| Formula | Symmetry | Case | Theory | Remark | Result |
|---|---|---|---|---|---|
| HfNbZrTiO8 | Pm | - | GGA-PBEsol | doubtful | near-Fermi-level density of states (DOS, window half-width ≈ 0.4 eV) 0.274 states/eV per atom; spin polarization near EF 70.93 % |
| BaNbS3 | P63/mmc | - | r²SCAN | doubtful | near-Fermi-level density of states (DOS, window half-width ≈ 0.4 eV) 0.247 states/eV per atom |
| HfZr2N3 | P-6m2 | W substituting for Hf, 16.7% W | DFT-LDA | - | near-Fermi-level density of states (DOS, window half-width ≈ 0.4 eV) 0.278 states/eV per atom |
| Hf3Ti2MoN6 | Pm | Cl replacing N (next to 1 Hf, 2 Mo and 3 Ti), 16.7% Cl | GGA-PBEsol | - | near-Fermi-level density of states (DOS, window half-width ≈ 0.4 eV) 0.371 states/eV per atom |